Computed values

Nb on Hf's site in monoclinic HfO2 (P21/c) (charge 0, spin 1/2, about C1 symmetry, nucleus: Hf with 7 O at 2.05 to 2.25 Å, 3.45 Å from the atom with the most spin) was studied in PBEsol on HSE06 geometries (remark: hardly checked against measurements for such a metal; the isotropic part lacks core polarization), where its isotropic component of the ¹⁷⁷Hf hyperfine tensor equals 8.28 MHz and its ¹⁷⁷Hf anisotropic hyperfine parameter b (A∥ = a + 2b) equals -0.22 MHz.